Compound, Symmetry, System, Functional, Remark, Result
hydroxylated m-HfO2(-111) with 2.3 terminal and 2.3 bridging OH groups per nm², -, "reaction O-H* + WF6 → O-WF5* + HF (first ligand exchange), 1.31 nm² cell", transition-state theory on rev-vdW-DF2//r2SCAN+rVV10, r2SCAN+rVV10 missed its lab check on barriers; other bonds change too, "log10[k(100 °C)/s⁻¹], starting from the adsorbed state 2.5; log10[k(200 °C)/s⁻¹], starting from the adsorbed state 4.8; log10[k(300 °C)/s⁻¹], starting from the adsorbed state 6.3; log10[k(400 °C)/s⁻¹], starting from the adsorbed state 7.3"
zinc-blende CdTe, F-43m, "P on Te's site next to P on Te's site, charge +1, C2v symmetry, local vibrational mode: the 2nd highest of 5, shared by the defect's P and P", RPBE at r2SCAN's lattice, -, "harmonic vibrational frequency (64-site supercell, single k-point) 306 cm^-1"
gas-phase protolysis Ru(MeCp)2 + N2H4 → Ru(NH2NH)(MeCp) + MeCpH, -, MeCpH: 1-methylcyclopentadiene, r2SCAN-D4//ωB97X-D3(BJ), the same calculation in ωB97M-V missed its lab check on transition metals' reaction enthalpies, enthalpy of reaction at 298 K 216.1 kJ/mol
splitting of SiH3CH3* into CH3* and SiH3* on the silicon-terminated (10-12) face of NbSi2 already carrying 9.1 adsorbed chlorine atoms per square nanometer, -, 1.53 nm² cell, harmonic transition-state theory on r2SCAN+rVV10//rev-vdW-DF2, "the same calculation in rev-vdW-DF2 missed its lab check on clean surfaces' barriers; the layer has a lower arrangement that the search missed; the surface itself rearranges; the layer rearranges into a lower form than its reference; the search may have missed a lower arrangement of the layer; may include a further rebuilding of the surface; only an estimate, as no saddle converged", "common logarithm of the reaction probability per surface collision from the gas phase at 300 °C, layer blocking not included -14.8"
"loss of one H atom from adsorbed H2O to the Mo(321) surface, leaving OH* and H*, at a chlorine precoverage of 7.2 atoms per nm²", -, 1.11 nm² cell, harmonic transition-state theory on RPBE//rev-vdW-DF2, any barrier to entering the layer is left out, "common logarithm of the reaction probability per surface collision from the gas phase at 300 °C, layer blocking not included -5.1"
α-cristobalite SiO2(101) surface with a single-silanol density of 4.9 nm⁻², -, "reaction O-Zr(NMe2)3* + NH2 → O-Zr(NMe2)2(NMeCH2)* + NH3 (hydrogen abstraction by a radical; following O-H* + Zr(NMe2)4 → O-Zr(NMe2)3* + HNMe2; the grafted Zr is bonded to one O and one OH of the surface), 1.63 nm² cell", transition-state theory on RPBE//r2SCAN+rVV10, not checked against measurements; a lower path may exist; depends on whether the radical takes a hydrogen bond; the starting surface has a lower form, "lg(r/s⁻¹) per free surface site, gas → TS, 1 Torr, 100 °C 4.1; lg(r/s⁻¹) per free surface site, gas → TS, 1 Torr, 200 °C 4.1; lg(r/s⁻¹) per free surface site, gas → TS, 1 Torr, 300 °C 4.0; lg(r/s⁻¹) per free surface site, gas → TS, 1 Torr, 400 °C 4.0"
N diffusion along the coincidence interface of Mo(110) with N-terminated WC-type TaN(0001), -, "matched at 15:14 surface cells, rotated by 0.4°, TaN strained by 1.4% and -0.7%", DFT (r2SCAN), this method missed its lab check; an idealized interface, "sum of migration energy along [-111] and any defect formation energy 2.43 eV; sum of migration energy along [1-12] and any defect formation energy 2.43 eV; activation energy difference relative to bulk diffusion, along the easiest direction 1.64 eV; lowest grain-boundary diffusion activation energy relative to bulk, including the segregation energy -0.52 eV"
"slab model of the orthorhombic Pca21 ZrO2 (001) surface (free-standing, 6 cation layers)", -, "polar axis c, 1×2 cell, with 2 × (OH⁻ added on the positive face and H⁺ added on the negative face), doped with 1 Nb for Zr and 1 N for O per 53 Å² cell, dopants in the outermost cation layer at the polarization's negative face", PBEsol on r2SCAN+rVV10 geometries, the same calculation in r2SCAN+rVV10 missed its lab check, "segregation energy from the film center, negative if favorable -1.121 eV per Nb"
gas-phase dissociation NbF5(thf)⁺ (in loosely held pieces) → NbF5⁺ + THF, -, thf: tetrahydrofuran, ωB97M-V//ωB97X-D3(BJ), not checked against measurements, dissociation energy D_0 4.33 eV
"In-Ga-Zn oxide (amorphous, 2:1:1 metal atomic ratio)", -, "Ga atom (neighbours O at 1.91, 1.93, 1.95 and 2.05 Å; H at 1.59 Å; nearest metal Ga at 3.00 Å; 1.59 Å from the defect) at an O vacancy holding one H (charge -1; as H on metal; the missing O was bonded to 1 In, 1 Ga and 1 Zn; nearest metals Zn at 1.5 Å, Ga at 1.8 Å, In at 2.0 Å, Ga at 2.7 Å and Zn at 3.5 Å)", HSE06 ΔSCF on r2SCAN geometries, "not checked against measurements; a learned potential made the glass; the structure isn't a minimum in HSE06; it may ionize in a larger cell; metals trap two of the electrons, and in HSE06 such forms are almost never as stable as charge +1; without the cell's charged background, about 0.2 eV higher per unit of positive charge", Ga 2p XPS binding energy shift vs. the mean over Ga atoms in the defect-free film -0.70 eV
a shorted capacitor of tetragonal (P4mm) KNbO3 (001) between Ir-ended IrAl(001) electrodes, -, "16 cation planes thick, ending in NbO2 below and KO above, CsCl-type IrAl strained to fit the film, abrupt single-domain model, polarized toward the top interface", LDA on r2SCAN+rVV10 geometries, "the same calculation in HSE06 missed its lab check; the electrode is strained by up to 6.1%; sensitive to the k-mesh; carriers spilled into the film in r2SCAN+rVV10, so barriers and fields reflect a pinned band edge, not the interface", φBn at the interface where P points from the electrode into the film 0.02 eV; electron barrier height for polarization directed toward the interface -0.33 eV; hole SBH at the interface on the tail side of the polarization vector 1.50 eV; hole barrier height for polarization directed toward the interface 1.86 eV
In on Al's site near the interface of Al2O3 on As-terminated In0.5Ga0.5As(001), -, "0.4 Å into the amorphous Al2O3 from interface 1, the upper As-terminated (001) face of In0.5Ga0.5As against Al2O3, at a site bonded to 4 O", hybrid DFT (HSE06), one site in one model; a metastable level; includes a wider rearrangement of the stack; not converged with the cell's size; this method missed its lab check, (-1/-2) charge transition level above the VBM of In0.5Ga0.5As 0.13 eV; E_CBM(In0.5Ga0.5As) − ε(-1/-2) 0.39 eV; Fermi level above the amorphous Al2O3 VBM at which charge states -1 and -2 have equal formation energy 4.19 eV; depth of the (-1/-2) defect level below the conduction band edge of amorphous Al2O3 1.25 eV
the reaction SiCl4* → SiCl3* + Cl* on Co/Si-terminated CoSi(100) precovered with 0.6 iPr-dad per nm², -, "1.56 nm² cell, iPr-dad: 1,4-diisopropyl-1,4-diazabutadiene", RPBE//rev-vdW-DF2, "DFT didn't follow the whole path; the reactant is unbound in this method, so this means little", forward activation barrier from the adsorbed reactant 0.54 eV
AlP (aluminium phosphide), F-43m, "in shear on (111) along [11-2], other stresses relaxed", DFT (PBEsol), -, shear stress (true) at 21% applied shear strain 4.92 GPa; shear stress (true) at 24.5% applied shear strain 5.28 GPa; shear stress (true) at 28% applied shear strain 5.54 GPa; shear stress (true) at 31.5% applied shear strain 5.61 GPa; shear stress (true) at 35% applied shear strain 5.59 GPa; shear stress (true) at 38.5% applied shear strain 5.49 GPa
In-Ga-O in the amorphous phase (In:Ga at. ratio 1:1), -, "In atom (bonded to 5 O; 3.73 Å from the defect) at an O vacancy holding one H (charge -1; as H on metal; the missing O was bonded to 2 In and 1 Ga; nearest metals Ga at 1.5 Å, In at 1.8 Å, In at 2.3 Å, Ga at 3.0 Å and Ga at 3.3 Å)", DFT (r2SCAN), "such values missed their lab check, which had only other elements; a learned potential made the glass; it may ionize in a larger cell; metals trap two of the electrons, and in HSE06 such forms are almost never as stable as charge +1", indium-115 quadrupolar coupling C_Q 233 MHz; EFG asymmetry parameter η 0.62
grain-boundary diffusion of Mo along the Σ11 (113)[1-10] symmetric tilt boundary of fcc Rh, -, -, DFT (r2SCAN), this method missed its lab check, migration energy of the Mo–vacancy pair on Rh sites along [1-10] 1.02 eV; migration energy of the Mo–vacancy pair on Rh sites along [33-2] 1.96 eV
MgO (magnesia), Fm-3m, "B atom occupying a Mg lattice site paired with an O monovacancy, charge +2, Cs symmetry, atom: the defect's B, with 3 O and 3 Mg as neighbours", DFT (r2SCAN), -, Einstein frequency along the stiffest axis (all other atoms fixed) 1014 cm^-1; single-atom vibrational frequency along the axis of intermediate stiffness with all other atoms frozen 996 cm^-1; single-atom vibrational frequency in the softest direction with all other atoms frozen 639 cm^-1
ZrSiO4 (zirconium orthosilicate), I4_1/amd, "P atom occupying a Si lattice site paired with H in an interstitial position, charge -1, spin 1/2, about C1 symmetry, nucleus: O with 1 Si at 1.61 Å and 2 Zr at 2.19 to 2.23 Å, 2.23 Å from the atom with the most spin", PBEsol on HSE06 geometries, "this charge is never the stable one; the sign means little, as η is near 1", ¹⁷O quadrupole coupling constant -2.49 MHz
"In-Ga-Zn oxide (amorphous, 2:1:3 metal atomic ratio)", -, "O atom (neighbours Zn at 2.10 Å (which has 5 O), In at 2.20 Å (5 O), In at 2.27 Å (5 O), In at 2.33 Å (6 O); 2.66 Å from the defect) at an O vacancy (charge +2; the missing O was bonded to 2 In and 2 Zn; nearest metals Zn at 2.5 Å, Zn at 2.5 Å, In at 2.5 Å, In at 3.0 Å and Zn at 3.1 Å), 1 eV broadening, energy scale calibrated to ZnO's measured peak", LAK with a full core hole on r2SCAN geometries, such values missed their lab check; a learned potential made the glass, leading-edge position of the O K-edge XAS at σ_abs = 0.25 Mb 531.13 eV; intensity-weighted mean energy of the O K-edge absorption (528–548 eV) 537.83 eV; 1st peak energy in O K-XANES (of 3 peaks) 532.9 eV; hν at the 2nd of 3 O K-edge absorption maxima 538.3 eV; hν at O K-edge XAS peak 3 of 3 546.7 eV
monoclinic zirconium oxide, -, "Hf atom occupying a Zr lattice site paired with a Ti atom occupying a Zr lattice site, charge -1, spin 1/2, about C1 symmetry, nucleus: Hf with 7 O at 2.07 to 2.26 Å, part of the defect, 3.43 Å from the atom with the most spin", hybrid DFT (HSE06), hardly checked against measurements for such a metal; the isotropic part lacks core polarization, ¹⁷⁷Hf HFC principal value Aii (lowest in magnitude) -0.21 MHz; ¹⁷⁷Hf HFC principal value Aii (second largest in magnitude) -0.37 MHz; largest-magnitude principal value of the ¹⁷⁷Hf hyperfine tensor -0.42 MHz
one Cs atom on free-standing graphene with a divacancy whose 4 rim atoms are replaced by N and O in turn, -, at the transition state for passing through, r2SCAN+rVV10, -, "magnitude of z relative to the sheet midplane 0.20 Å; Bader effective charge of Cs, positive for electron loss 0.88 e; Hirshfeld magnetic moment of Cs 0.13 Bohr magnetons; total magnetization 1 Bohr magnetons; r_min(Cs–N) 2.50 Å; r_min(Cs–C) 2.62 Å"
Mo3Al, Pm-3n, "C trapped at a vacancy of Al, C next to 6 Mo, including the vacancy's formation, C taken from diamond, removed Al referred to the pure element", r2SCAN+rVV10 on rescaled r2SCAN geometries, not checked against measurements, solution energy E_sol excluding zero-point energy 4.44 eV
rutile GeO2, P42/mnm, "Hg on Ge's site, in its lowest form at each charge", DFT (r2SCAN), not checked against measurements, "relaxation volume of the defect with charge -2, electron chemical potential at the VBM 19.6 Å^3; relaxation volume in charge state -2 with the Fermi level at the conduction band minimum 3.1 Å^3; ∂E^f/∂ε_biax, (001) plane, tensile ε > 0, q = -2, EF = VBM -332 meV/%; strain coefficient of the formation energy for uniaxial stress along [100], tension positive, charge state q = -2, EF = VBM -88 meV/%"
amorphous Ga-Zn oxide (Ga:Zn = 1:2), -, "Ga atom (bonded to 4 O; 3.44 Å from the defect) at an O vacancy (charge 0; the missing O was bonded to 2 Ga and 1 Zn; nearest metals Zn at 1.5 Å, Ga at 1.9 Å, Ga at 2.4 Å, Zn at 3.2 Å and Zn at 3.4 Å)", DFT (r2SCAN), not checked against measurements; a learned potential made the glass; with the core hole its sign may differ, Ga 1s XPS binding energy shift (initial-state approximation) referenced to the mean of all Ga sites in the defect-free film 0.24 eV; initial-state gallium 1s core-electron binding energy minus that of the same atom without the defect -0.10 eV
In-Zn-O in the amorphous phase (In:Zn at. ratio 1:5), -, "O atom (neighbours Zn at 1.96 Å (which has 4 O), Zn at 2.01 Å (4 O), Zn at 2.04 Å (4 O), In at 2.17 Å (3 O); 2.91 Å from the defect) at an O vacancy (charge 0; the missing O was bonded to 2 In and 2 Zn; nearest metals In at 1.7 Å, Zn at 1.9 Å, Zn at 2.1 Å, In at 2.9 Å and Zn at 3.2 Å), 1 eV broadening, energy scale calibrated to ZnO's measured peak", r2SCAN with half a core hole, such values missed their lab check; a learned potential made the glass; it may ionize in a larger cell, leading-edge position of the O K-edge XAS at σ_abs = 0.25 Mb 531.05 eV; intensity-weighted mean energy of the O K-edge absorption (528–548 eV) 538.61 eV; 1st peak energy in O K-XANES (of 2 peaks) 537.0 eV; hν at the 2nd of 2 O K-edge absorption maxima 546.5 eV
reaction CH3OH* → CH3* + OH* on Ru(10-15) precovered with 0.6 cymene per nm², -, "1.69 nm² cell, cymene: p-cymene", RPBE//rev-vdW-DF2, the search may have missed a lower arrangement of the layer, forward activation barrier from the adsorbed reactant 1.54 eV; reverse activation energy relative to the separately adsorbed products 2.73 eV; transition-state energy relative to the gas-phase reactant 1.24 eV
"Ca-Nb co-doped m-HfO2 (P21/c), 6.25 cat% Ca and 12.5 cat% Nb", -, "stress-free, one quasi-random Hf26Nb4Ca2O64 cell", DFT (PBEsol), not checked against measurements, average high-frequency dielectric constant ε∞ 5.13
reaction TiCpCl3(g) + 7/2 SiH2I2(g) → TiSi2(s) + 3/2 SiCl2(g) + 5/2 C2H2(g) + 7/2 H2(g) + 7 I(g), -, -, optB88-vdW//rev-vdW-DF2, "this method missed its lab check, putting depositions too far uphill", E_elec(products) − E_elec(reactants) 20.43 eV; Gibbs free energy of reaction at 200 °C and 1 bar partial pressure of each gas 14.40 eV; Gibbs free energy of reaction at 300 °C and 1 bar partial pressure of each gas 13.22 eV; Gibbs free energy of reaction at 400 °C and 1 bar partial pressure of each gas 12.04 eV
homogeneous gas reaction in which Pt(CH2CHCH2)2 oxidatively adds SiHCl3 to afford PtH(CH2CHCH2)2(SiCl3), -, -, PW6B95-D3(BJ)//ωB97X-D3(BJ), the same calculation in ωB97M-V missed its lab check on transition metals' reaction enthalpies, enthalpy of reaction at 298 K -36.8 kJ/mol
amorphous InGaZnO4 of low density (5.24 g/cm³), -, "O atom (neighbours Ga at 1.89 Å (which has 4 O), In at 2.06 Å (4 O), In at 2.22 Å (6 O)), defect-free, quenched sample 1, 1 eV broadening, energy scale calibrated to ZnO's measured peak", LAK with a full core hole on r2SCAN geometries, not checked against measurements; a learned potential made the glass, absolute height of the 1st of 2 peaks in the oxygen K-edge absorption spectrum 1.00 Mb; cross section at the 2nd of 2 maxima in the O K-edge NEXAFS 0.67 Mb
Ir (iridium), Fm-3m, "ledge along [1-10] on the (110)-oriented surface, unreconstructed, one layer high", RPBE on rescaled PBEsol geometries, the same calculation in r2SCAN+rVV10 missed its lab check; not converged with the slab's thickness or the k-mesh; the unreconstructed terrace may be unstable against steps, formation energy per unit step length extrapolated to the non-interacting step limit from terrace widths between 5.8 and 13.4 Å -48.9 meV/Å
a shorted capacitor of polar (Pca21) ZrO2 (001) between N-ended WN(0001) electrodes, -, "8 cation planes thick, NiAs-type WN strained to fit the film, abrupt single-domain model, polarization counted from cubic fluorite", RPBE on r2SCAN+rVV10 geometries, the same calculation in HSE06 missed its lab check; the electrode is strained by up to 6.8%; an electrode reconstructed, φBn at the interface where P points from the electrode into the film 0.94 eV; electron barrier height for polarization directed toward the interface 2.95 eV; hole barrier height for polarization directed toward the interface 1.03 eV